DFT results

crystal & symmetry & system & method & remark & equilibrium activation energy of diffusion by Pd vacancies, from its most stable site (Pd-rich) [eV] & equilibrium activation energy of diffusion by Pd vacancies, from its most stable site (Si-rich) [eV] \\
\hline
Pd2Si & P-62m & dissolved Li, rich limits set by the pure elements or spontaneous vacancies, ignoring other compounds & optB86b-vdW on r2SCAN geometries & the same calculation in r2SCAN missed its lab check; this route is in doubt & 4.08 & 1.83 \\